Simulation summary

r2SCAN+rVV10 run on ZrTeSeS [P2₁/m], calculated at 600 K finished: median mean free path of heat-carrying phonons = 19 nm, median velocity of the phonons responsible for heat conduction = 2.1 km/s, median lifetime of the phonons responsible for heat conduction = 7.8 ps